DFT results

Compound	Symmetry	System	Theory	Remark	Result
Si₄O₅N₂/Si(001) stack	-	Si atom (bonded to 1 O at 1.64 Å and 3 Si at 2.36 to 2.48 Å; 2.5 Å from the defect's centre; 1.1 Å into the Si from the interface) at a regular Si-Si bond with added F (charge -1; 1.0 Å into the Si from the interface) in a stack	PBEsol ΔSCF on HSE06 geometries	atoms' shifts narrowly missed their lab check; one small model of the interface; atoms move off their sites; a bond of the stack has broken; the frozen core made Si's shifts 12% too large in test molecules	EB(Si 2p, with defect) − EB(Si 2p, same atom without defect) -0.46 eV; initial-state term of ΔEB(Si 2p) relative to the same atom in the defect-free model -0.45 eV; final-state contribution to the Si 2p core-level shift relative to the same atom without the defect -0.01 eV
MoOF₄* → MoF₄* + O* on Mo(110) already carrying 10.7 × 10¹⁴ NH/cm²	-	supercell area of 1.12 nm²	r2SCAN+rVV10//rev-vdW-DF2	the same calculation in rev-vdW-DF2 missed its lab check on clean surfaces' barriers; the barrier may be too high, as the path starts above the reactants' lowest state; the layer rearranges into a higher form than its reference, and a lower one may exist; no saddle, and the path may rise further	E_max(proposed path) − E(adsorbed reactant) 0.90 eV; maximum energy along the proposed reaction path, relative to the gas-phase reactant -2.07 eV
GaP	-	H interstitial adjacent to S on the P site, most favourable atomic arrangement for each defect charge	r2SCAN	the pair may not be bound; not checked against measurements	lowest of the three principal elastic dipole components, charge +2, Fermi level pinned to the VBM (positive = lattice dilation) 6.4 eV; P2 (principal elastic dipole components ordered P1 ≤ P2 ≤ P3, positive = expansive), q = +2, EF = E_VBM 6.9 eV; largest eigenvalue of the defect force-dipole tensor at charge +2, with the Fermi level at the valence band edge (positive when the defect expands the lattice) 11.4 eV
distorted form of the adsorbate-free c-TaN(100) surface	-	In atom (in Cl2In; bonded to 2 Cl, and to Ta of the surface) of reacted InCl3 (split into Cl2In (on Ta) and Cl (on Ta)), surface coverage 0.65 nm⁻²	RPBE ΔSCF on r2SCAN+rVV10 geometries	its lab check passed, but had no case like this; the thin slab distorts; the surface is metastable, as it has a lower form; the slab is probably too thin, so it may be 0.4 eV off; its calibration, in a metal, may not carry over; other products may be lower	In 3d5/2 binding energy (referenced to the Fermi level, calibrated to one measured line) 444.29 eV
Br-modified Si(100) (10.2 Br atoms/nm² added to the clean p(2×2) buckled-dimer surface)	-	recoil ejection of SiBr3 from the surface, single trajectory, recoil energy 2.69 eV, whole SiBr₃ group kicked along the outward surface normal, 1 Si–Si bond to the surface, group's Si atom 1.15 Å below the topmost atom, 1.18 nm² cell, 0 K	r2SCAN molecular dynamics	-	net potential-energy increase ΔEp after 39.58 fs 0.49 eV; net potential-energy increase ΔEp after 83.3 fs 1.28 eV; net potential-energy increase ΔEp after 150.87 fs 1.98 eV
α-Al₂O₃	R-3c, #167	Ge on the Al site, M_tot = 1 μ_B at q = -2, M_tot = 0 μ_B at q = -3	HSE06	one charge is never the lowest (negative U)	mass-weighted displacement ΔQ between charge states -2 and -3 3.46 amu^½ Å; maximum atomic displacement between charge states -2 and -3 0.59 Å
GaP (F-43m) with Cd on 6.25% of the Ga sites (1.5×10²¹ cm⁻³)	-	periodic array of neutral dopants, at the undoped r2SCAN lattice, no spin-orbit coupling	TASK on r2SCAN geometries	not checked against measurements	hole–dopant scattering potential (rms matrix element × cell volume) for states 0.81 Å⁻¹ apart and 0.29 eV from the band edge 100 eV Å³
TiN(111) with NH adsorbed at 100% of the lattice positions that the next N atoms would occupy	-	C atom (in C4H10AlO; bonded to H, O and 2 C) of the adsorbed product of the step N-H* + AlMe2(OiPr) → N-AlMe(OiPr)* + CH4, surface coverage 1.08 nm⁻²	r2SCAN+rVV10	an idealized termination; the product may have lower forms	bonded C–H distance 1.10 Å; bonded C–O distance 1.41 Å; bonded C–C distance 1.52 Å; vertical position with respect to the top non-H surface atom prior to adsorption 3.6 Å